With harmonic transition-state theory on r2SCAN+rVV10//rev-vdW-DF2, we obtain for the reaction Mo(C6H6)* → Mo(cyclo[CCHCHCHCHCH])* + H* on Si-terminated Mo3Si(110) precovered with 17.7 Si per nm² (A = 1.35 nm²) (remark: the same calculation in rev-vdW-DF2 missed its lab check on clean surfaces' barriers; the barrier may be far too high, as the path may not begin at the reactant's lowest pose; the surface itself rearranges; the search may have missed a lower arrangement of the layer; the barrier may be too low, as DFT didn't follow the whole path) a log10 of the forward rate constant in s⁻¹ (200 °C) of -6.0, a log10 of the forward rate constant in s⁻¹ (300 °C) of -2.5 and a log10 of the forward rate constant in s⁻¹ (400 °C) of 0.0.
With harmonic transition-state theory on rev-vdW-DF2, we obtain for the reaction Ti(N(CH3)2)2Cl2* → Ti(CH3NCH2)(N(CH3)2)Cl2* + H* on Al-terminated γ-TiAl(110) precovered with 6.6 H per nm² (A = 1.37 nm²) (remark: this method missed its lab check on clean surfaces' barriers; the layer rearranges into a lower form than its reference; the layer has a lower arrangement that the search missed; counts from the reactant's rearranged layer; the top may be too high, as its layer is in a higher form than the reactant's; may be too fast, as any rise to the separated fragments isn't counted) a log10 of the forward rate constant in s⁻¹ (200 °C) of -3.0, a log10 of the forward rate constant in s⁻¹ (300 °C) of 0.0 and a log10 of the forward rate constant in s⁻¹ (400 °C) of 2.1.
With harmonic transition-state theory on rev-vdW-DF2, we obtain for the reaction cyclo[CCCH2CHCCCHCH]* → CCH2CHCCCHCHC* on Ir(100) (remark: this method missed its lab check on barriers) a log10 of the forward rate constant in s⁻¹ (200 °C) of 1.0, a log10 of the forward rate constant in s⁻¹ (300 °C) of 3.2, a log10 of the forward rate constant in s⁻¹ (400 °C) of 4.8 and a log10 of the backward rate constant in s⁻¹ (300 °C) of -4.2.
With harmonic transition-state theory on RPBE//rev-vdW-DF2, we obtain for cyclo[CCH(O)CHCHCH]* + O* → cyclo[C(O)CCHCHCH]* + OH* on Cu(111) a log10 of the forward rate constant in s⁻¹ (200 °C, per site at unit coverages) of 8.4, a log10 of the forward rate constant in s⁻¹ (300 °C, per site at unit coverages) of 9.3, a log10 of the forward rate constant in s⁻¹ (400 °C, per site at unit coverages) of 9.9 and a log10 of the backward rate constant in s⁻¹ (300 °C, per site at unit coverages) of 4.4.
With harmonic transition-state theory on optB88-vdW//rev-vdW-DF2, we obtain for the reaction Hf(NH3)I3* → Hf(NH2)I3* + H* on Hf/N-terminated HfN(100) (remark: the same calculation in rev-vdW-DF2 missed its lab check on barriers; the barrier may be too low, as DFT didn't follow the whole path) a log10 of the forward rate constant in s⁻¹ (200 °C) of 10.0, a log10 of the forward rate constant in s⁻¹ (300 °C) of 10.4, a log10 of the forward rate constant in s⁻¹ (400 °C) of 10.7 and a log10 of the backward rate constant in s⁻¹ (300 °C, per site at unit coverages) of -6.2.
With harmonic transition-state theory on r2SCAN+rVV10//rev-vdW-DF2, we obtain for the reaction SiH3Cl* → SiH3* + Cl* on Si-terminated TaSi2(10-12) precovered with 7.9 CH3 per nm² (1.53 nm² cell) (remark: the same calculation in rev-vdW-DF2 missed its lab check on clean surfaces' barriers; the surface itself rearranges; an adsorbed state may be short-lived; it may split as it lands; the layer has a lower arrangement that the search missed; the barrier may be far too high, as the path may not begin at the reactant's lowest pose; the saddle has no imaginary mode on a rigid slab; further bonds break past the saddle) a log10 of the forward rate constant in s⁻¹ (200 °C) of 0.6, a log10 of the forward rate constant in s⁻¹ (300 °C) of 2.7 and a log10 of the forward rate constant in s⁻¹ (400 °C) of 4.2.
Calculations on the reaction SiH3N(CH3)2* → N(CH3)2* + SiH3* on Si-terminated tetragonal MoSi2(112) precovered with 3.6 (Cp) per nm² (1.65 nm² cell) with harmonic transition-state theory on rev-vdW-DF2 (remark: this method missed its lab check on clean surfaces' barriers; the layer rearranges into a higher form than its reference, and a lower one may exist; the search may have missed a lower arrangement of the layer; may be too fast, as any rise to the separated fragments isn't counted) yield a log10 of the forward rate constant in s⁻¹ (200 °C) of -5.0, a log10 of the forward rate constant in s⁻¹ (300 °C) of -2.3, a log10 of the forward rate constant in s⁻¹ (400 °C) of -0.4 and a log10 of the reaction probability per collision from the gas (300 °C, if the layer doesn't block it) of -15.8.
Calculations on N(CH3)2* dissociation to CH3NCH2* + H* over Si-precovered, Si-terminated NbSi2(10-12) (13.7 adatoms/nm²) (A = 1.53 nm²) with harmonic transition-state theory on optB88-vdW//rev-vdW-DF2 (remark: the same calculation in rev-vdW-DF2 missed its lab check on clean surfaces' barriers; the surface itself rearranges; the layer rearranges into a higher form than its reference, and a lower one may exist; the layer has a lower arrangement that the search missed) yield a log10 of the forward rate constant in s⁻¹ (200 °C) of 1.6, a log10 of the forward rate constant in s⁻¹ (300 °C) of 3.5 and a log10 of the forward rate constant in s⁻¹ (400 °C) of 4.9.
With harmonic transition-state theory on optB88-vdW//rev-vdW-DF2, we obtain for the reaction Mo(CH2CHCHCH2)(CH2CHCCH2)* → Mo(CH2CHCHCH2)* + CH2CHCCH2* on Mo(110) precovered with 8.0 O per nm² (1.12 nm² cell) (remark: the same calculation in rev-vdW-DF2 missed its lab check on clean surfaces' barriers; the layer rearranges into a higher form than its reference, and a lower one may exist; DFT didn't follow the whole path) a log10 of the forward rate constant in s⁻¹ (200 °C) of 1.6, a log10 of the forward rate constant in s⁻¹ (300 °C) of 3.7, a log10 of the forward rate constant in s⁻¹ (400 °C) of 5.1 and a log10 of the backward rate constant in s⁻¹ (300 °C, per site at unit coverages) of 2.3.
Calculations on the dissociation step Mo(NH3)P(PF3)(ad) → Mo(NH3)P(ad) + PF3(ad) on β-Mo2N(001) with mixed Mo/N termination with harmonic transition-state theory on r2SCAN+rVV10//rev-vdW-DF2 (remark: the same calculation in rev-vdW-DF2 missed its lab check on barriers; only an estimate, as no saddle converged; further bonds break past the saddle) yield a log10 of the forward rate constant in s⁻¹ (200 °C) of 10.7, a log10 of the forward rate constant in s⁻¹ (300 °C) of 11.0, a log10 of the forward rate constant in s⁻¹ (400 °C) of 11.3 and a log10 of the backward rate constant in s⁻¹ (300 °C, per site at unit coverages) of 12.8.
Calculations on *CHCHCHCHC → *CCHCHCHC + *H on Mo5Si3(110) (Si-terminated) with harmonic transition-state theory on r2SCAN+rVV10//rev-vdW-DF2 (remark: the same calculation in rev-vdW-DF2 missed its lab check on barriers) yield a log10 of the forward rate constant in s⁻¹ (200 °C) of 7.3, a log10 of the forward rate constant in s⁻¹ (300 °C) of 8.4, a log10 of the forward rate constant in s⁻¹ (400 °C) of 9.3 and a log10 of the backward rate constant in s⁻¹ (300 °C, per site at unit coverages) of 3.9.
Calculations on the reaction CH2CHCH2* → CH2CCH2* + H* on Si-terminated NiSi2(111) precovered with 15.6 Ni per nm² (1.15 nm² cell) with harmonic transition-state theory on RPBE//rev-vdW-DF2 yield a log10 of the forward rate constant in s⁻¹ (200 °C) of 0.9, a log10 of the forward rate constant in s⁻¹ (300 °C) of 3.0, a log10 of the forward rate constant in s⁻¹ (400 °C) of 4.5 and a log10 of the backward rate constant in s⁻¹ (300 °C, per site at unit coverages) of 10.8.
Calculations on dissociation of adsorbed cyclo[C(CH2CH3)CH(O)CHCHCH] into cyclo[C(CHCH3)CH(O)CHCHCH]* and H* on Rh(100) with harmonic transition-state theory on RPBE//rev-vdW-DF2 yield a log10 of the forward rate constant in s⁻¹ (200 °C) of 8.9, a log10 of the forward rate constant in s⁻¹ (300 °C) of 9.6, a log10 of the forward rate constant in s⁻¹ (400 °C) of 10.1 and a log10 of the backward rate constant in s⁻¹ (300 °C, per site at unit coverages) of 7.9.
With harmonic transition-state theory on rev-vdW-DF2, we obtain for CH3N(CH3)CH2CH2N(CH2)CH2* → CH3N(CH3)CH2CH2NCH2* + CH2* on Co/Si-terminated CoSi2(110) (remark: this method missed its lab check on barriers) a log10 of the forward rate constant in s⁻¹ (200 °C) of 7.7, a log10 of the forward rate constant in s⁻¹ (300 °C) of 8.7, a log10 of the forward rate constant in s⁻¹ (400 °C) of 9.5 and a log10 of the backward rate constant in s⁻¹ (300 °C, per site at unit coverages) of -1.2.
With harmonic transition-state theory on RPBE//rev-vdW-DF2, we obtain for the reaction Ru(CO)4* + O* → Ru(CO)3* + CO2* on Ru(0001) precovered with 10.1 O per nm² (1.59 nm² cell) (remark: a ligand is bound by another atom than usual; the barrier may be too high, as the path starts above the reactants' lowest state; the barrier may be too low, as DFT didn't follow the whole path; DFT didn't follow the whole path; may be too fast, as any rise to the separated fragments isn't counted) a log10 of the forward rate constant in s⁻¹ (200 °C, per site at unit coverages) of -8.5, a log10 of the forward rate constant in s⁻¹ (300 °C, per site at unit coverages) of -4.5 and a log10 of the forward rate constant in s⁻¹ (400 °C, per site at unit coverages) of -1.7.
With harmonic transition-state theory on r2SCAN+rVV10//rev-vdW-DF2, we obtain for the reaction ZrCpCl3* → ZrCpCl2* + Cl* on Si-terminated ZrSi2(021) (axes c < a < b) (remark: the same calculation in rev-vdW-DF2 missed its lab check on barriers; the barrier may be too low, as DFT didn't follow the whole path) a log10 of the forward rate constant in s⁻¹ (200 °C) of 11.5, a log10 of the forward rate constant in s⁻¹ (300 °C) of 11.7, a log10 of the forward rate constant in s⁻¹ (400 °C) of 11.9, a log10 of the backward rate constant in s⁻¹ (300 °C, per site at unit coverages) of 2.2 and a log10 of the reaction probability per collision from the gas (300 °C) of 0.0.
With harmonic transition-state theory on optB88-vdW//rev-vdW-DF2, we obtain for the reaction CoCp2* → Co(cyclo[CCHCHCHCH])(Cp)* + H* on Co/Si-terminated CoSi(100) precovered with 3.8 I per nm² (A = 1.56 nm²) (remark: the same calculation in rev-vdW-DF2 missed its lab check on clean surfaces' barriers; the search may have missed a lower arrangement of the layer; may be too fast, as any rise to the separated fragments isn't counted) a log10 of the forward rate constant in s⁻¹ (200 °C) of 10.1, a log10 of the forward rate constant in s⁻¹ (300 °C) of 10.6 and a log10 of the forward rate constant in s⁻¹ (400 °C) of 10.9.
With harmonic transition-state theory on optB88-vdW//rev-vdW-DF2, we obtain for the SiH3N(CH3)2* → SiH2N(CH3)2* + H* step on IrSi(011) with Si termination, axes b < a < c, and 19.1 Ir per nm² preadsorbed (A = 1.57 nm²) (remark: the same calculation in rev-vdW-DF2 missed its lab check on clean surfaces' barriers; it may split as it lands; the saddle is mainly another motion than the bond's breaking; may be too fast, as any rise to the separated fragments isn't counted) a log10 of the forward rate constant in s⁻¹ (200 °C) of 11.4, a log10 of the forward rate constant in s⁻¹ (300 °C) of 11.5 and a log10 of the forward rate constant in s⁻¹ (400 °C) of 11.6.
Calculations on the reaction Ti(CH3)2(Cp)* → Ti(CH3)2* + (Cp)* on Si-terminated TiSi(210) (axes b < c < a) with harmonic transition-state theory on RPBE//rev-vdW-DF2 (remark: DFT didn't follow the whole path) yield a log10 of the forward rate constant in s⁻¹ (200 °C) of 2.3, a log10 of the forward rate constant in s⁻¹ (300 °C) of 4.4, a log10 of the forward rate constant in s⁻¹ (400 °C) of 5.9 and a log10 of the backward rate constant in s⁻¹ (300 °C, per site at unit coverages) of 6.0.
Calculations on the splitting of H2* into 2 H* on Al-terminated Al3Ti(110) with Cl precoverage of 11.4 per nm² (A = 1.4 nm²) with harmonic transition-state theory on r2SCAN+rVV10//rev-vdW-DF2 (remark: the same calculation in rev-vdW-DF2 missed its lab check on clean surfaces' barriers; the surface itself rearranges; an adsorbed state may be short-lived; the layer has a lower arrangement that the search missed; the barrier may be far too high, as the path may not begin at the reactant's lowest pose; may include a further rebuilding of the surface; a lower path may have been missed; DFT didn't follow the whole path) yield a log10 of the forward rate constant in s⁻¹ (200 °C) of 3.6, a log10 of the forward rate constant in s⁻¹ (300 °C) of 4.6 and a log10 of the forward rate constant in s⁻¹ (400 °C) of 5.4.
Calculations on *H2O → *OH + *H on the Al/Ru-terminated RuAl(110) facet with harmonic transition-state theory on rev-vdW-DF2 (remark: this method missed its lab check on barriers) yield a log10 of the forward rate constant in s⁻¹ (200 °C) of 8.2, a log10 of the forward rate constant in s⁻¹ (300 °C) of 8.8, a log10 of the forward rate constant in s⁻¹ (400 °C) of 9.3, a log10 of the backward rate constant in s⁻¹ (300 °C, per site at unit coverages) of 0.9 and a log10 of the reaction probability per collision from the gas (300 °C) of -1.7.
With harmonic transition-state theory on r2SCAN+rVV10//rev-vdW-DF2, we obtain for the reaction Al(N(CH3)2)2(acac)* → Al(N(CH3)2)2* + acac* on Al/Cu-terminated η2-CuAl(001) (axes b < c < a) (acac: acetylacetonate) (remark: the same calculation in rev-vdW-DF2 missed its lab check on barriers; no saddle, and the path may rise further) a log10 of the forward rate constant in s⁻¹ (200 °C) of -1.2, a log10 of the forward rate constant in s⁻¹ (300 °C) of 1.4, a log10 of the forward rate constant in s⁻¹ (400 °C) of 3.3, a log10 of the backward rate constant in s⁻¹ (300 °C, per site at unit coverages) of 1.7 and a log10 of the reaction probability per collision from the gas (300 °C) of 0.0.
Calculations on the reaction SiH3N(CH3)2* → N(CH3)2* + SiH3* on Ni-terminated δ-Ni2Si(100) (axes b < a < c) precovered with 5.7 CO per nm² (1.05 nm² cell) with harmonic transition-state theory on optB88-vdW//rev-vdW-DF2 (remark: the same calculation in rev-vdW-DF2 missed its lab check on clean surfaces' barriers; the layer rearranges into a higher form than its reference, and a lower one may exist; an adsorbed state may be short-lived; it may split as it lands; only an estimate, as no saddle converged; may be too fast, as any rise to the separated fragments isn't counted) yield a log10 of the forward rate constant in s⁻¹ (200 °C) of 2.5, a log10 of the forward rate constant in s⁻¹ (300 °C) of 4.2 and a log10 of the forward rate constant in s⁻¹ (400 °C) of 5.3.
With harmonic transition-state theory on rev-vdW-DF2, we obtain for the reaction RuF5* + H* → RuF4* + HF* on Ru/Si-terminated CsCl-type RuSi(110) precovered with 10.3 H per nm² (A = 0.97 nm²) (remark: this method missed its lab check on clean surfaces' barriers; the layer rearranges into a higher form than its reference, and a lower one may exist; it may split as it lands; an adsorbed state may be short-lived; the barrier may be far too high, as the path may not begin at the reactant's lowest pose; the surface itself rearranges; a lower path, on which other bonds change too, may exist; may be too fast, as any rise to the separated fragments isn't counted) a log10 of the forward rate constant in s⁻¹ (200 °C, per site at unit coverages) of -13.2, a log10 of the forward rate constant in s⁻¹ (300 °C, per site at unit coverages) of -8.9 and a log10 of the forward rate constant in s⁻¹ (400 °C, per site at unit coverages) of -5.8.
With harmonic transition-state theory on optB88-vdW//rev-vdW-DF2, we obtain for the cleavage of CF3CCHC(CF2)O* into CF2CCHC(CF2)O* and F* on the Al/Cu-terminated (101) surface of θ-phase CuAl2 (remark: the same calculation in rev-vdW-DF2 missed its lab check on barriers) a log10 of the forward rate constant in s⁻¹ (200 °C) of 10.2, a log10 of the forward rate constant in s⁻¹ (300 °C) of 10.6, a log10 of the forward rate constant in s⁻¹ (400 °C) of 10.9 and a log10 of the backward rate constant in s⁻¹ (300 °C, per site at unit coverages) of -1.8.
Calculations on the reaction NiI2* → NiI* + I* on Al-terminated NiAl(100) with harmonic transition-state theory on optB88-vdW//rev-vdW-DF2 (remark: the same calculation in rev-vdW-DF2 missed its lab check on barriers) yield a log10 of the forward rate constant in s⁻¹ (200 °C) of 12.2, a log10 of the forward rate constant in s⁻¹ (300 °C) of 12.3, a log10 of the forward rate constant in s⁻¹ (400 °C) of 12.3 and a log10 of the backward rate constant in s⁻¹ (300 °C, per site at unit coverages) of 10.7.
Calculations on loss of CH3CH(CH2)CH3 from adsorbed Al(CH3CH(CH2)CH3)Br, giving AlBr* + CH3CH(CH2)CH3* on Al-terminated D023-ZrAl3(110) with harmonic transition-state theory on rev-vdW-DF2 (remark: this method missed its lab check on barriers) yield a log10 of the forward rate constant in s⁻¹ (200 °C) of 7.4, a log10 of the forward rate constant in s⁻¹ (300 °C) of 8.2, a log10 of the forward rate constant in s⁻¹ (400 °C) of 8.8 and a log10 of the backward rate constant in s⁻¹ (300 °C, per site at unit coverages) of 11.7.
With harmonic transition-state theory on r2SCAN+rVV10//rev-vdW-DF2, we obtain for SiHI* dissociation to SiI* + H* over Si-terminated HfSi(210) (lattice constants b < c < a) (remark: the same calculation in rev-vdW-DF2 missed its lab check on barriers) a log10 of the forward rate constant in s⁻¹ (200 °C) of 7.6, a log10 of the forward rate constant in s⁻¹ (300 °C) of 8.6, a log10 of the forward rate constant in s⁻¹ (400 °C) of 9.3 and a log10 of the backward rate constant in s⁻¹ (300 °C, per site at unit coverages) of 11.0.
With harmonic transition-state theory on RPBE//rev-vdW-DF2, we obtain for the reaction Al(iPr-amd)(CH3)* → Al(CH3)* + iPr-amd* on Co(0001) (iPr-amd: N,N'-diisopropylacetamidinate) a log10 of the forward rate constant in s⁻¹ (200 °C) of 2.5, a log10 of the forward rate constant in s⁻¹ (300 °C) of 4.2, a log10 of the forward rate constant in s⁻¹ (400 °C) of 5.4 and a log10 of the backward rate constant in s⁻¹ (300 °C, per site at unit coverages) of 7.2.
Calculations on the splitting of adsorbed Al(CH3)2Cp into adsorbed Al(CH3)2 and adsorbed cyclopentadienyl on Al/Co-terminated CoAl(110) with harmonic transition-state theory on r2SCAN+rVV10//rev-vdW-DF2 (remark: the same calculation in rev-vdW-DF2 missed its lab check on barriers; an adsorbate's ring lies on the surface, and has nearly left its metal; a lower path, on which other bonds change too, may exist; the slab's lower magnetic state isn't used; further bonds break past the saddle) yield a log10 of the forward rate constant in s⁻¹ (200 °C) of 10.6, a log10 of the forward rate constant in s⁻¹ (300 °C) of 10.9 and a log10 of the forward rate constant in s⁻¹ (400 °C) of 11.2.
Calculations on Ni(CH3NC(CH3)NCH2)* → Ni* + CH3NC(CH3)NCH2* on the Al-terminated Ni2Al3(10-11) surface with harmonic transition-state theory on r2SCAN+rVV10//rev-vdW-DF2 (remark: the same calculation in rev-vdW-DF2 missed its lab check on barriers; the saddle has no imaginary mode on a rigid slab) yield a log10 of the forward rate constant in s⁻¹ (200 °C) of 4.2, a log10 of the forward rate constant in s⁻¹ (300 °C) of 5.6 and a log10 of the forward rate constant in s⁻¹ (400 °C) of 6.6.
Calculations on *CHCHCHCHCHCH + *O → *CHCHCHCHCCH + *OH on W(110) with harmonic transition-state theory on rev-vdW-DF2 (remark: this method missed its lab check on barriers) yield a log10 of the forward rate constant in s⁻¹ (200 °C, per site at unit coverages) of -2.5, a log10 of the forward rate constant in s⁻¹ (300 °C, per site at unit coverages) of 0.3, a log10 of the forward rate constant in s⁻¹ (400 °C, per site at unit coverages) of 2.2 and a log10 of the backward rate constant in s⁻¹ (300 °C, per site at unit coverages) of 3.2.